| crystal | case | method | unit-cell edge length a [Å] | b [Å] | mean nearest-neighbour (NN) spacing [Å] | vertical height h between the lowest and highest atoms [Å] | shortest center-to-vertex distance in the Te coordination polyhedron [Å] | maximum first-shell Te–neighbour separation r_max [Å] |
|---|---|---|---|---|---|---|---|---|
| W2Se3Te | sheet | PBE | 3.375 | 5.834 | 2.577 | 3.566 | 2.725 | 2.727 |